{"compound": "Pt3NiAl4", "space_group": "R3", "method": "DFT-PBE", "a-axis length [Å]": 6.869, "unit-cell edge length c [Å]": 8.403, "mass density [g/cm^3]": 10.91, "mean NN distance [Å]": 2.533, "shortest center-to-vertex distance in the Pt coordination polyhedron [Å]": 2.534, "d_max from Pt to its first coordination shell [Å]": 3.045}
{"compound": "SrPd2Ge2", "space_group": "I4/mmm", "system": "P = 8 GPa", "method": "DFT-PBEsol", "cell volume per atom [A^3/atom]": 18.2}
{"compound": "CdIn2HfO6", "space_group": "P-6m2", "method": "SevenNet-l3i5 (machine-learned potential)", "cell volume per atom [A^3/atom]": 14.3}
{"compound": "Mg2SnSiN4", "space_group": "I-4", "system": "-0.8% uniaxial strain along [001]", "method": "DFT-PBE", "a-axis length [Å]": 4.757, "unit-cell edge length c [Å]": 8.817, "mass density [g/cm^3]": 4.185, "mean NN distance [Å]": 1.897, "shortest center-to-vertex distance in the Mg coordination polyhedron [Å]": 2.089, "d_max from Mg to its first coordination shell [Å]": 2.135}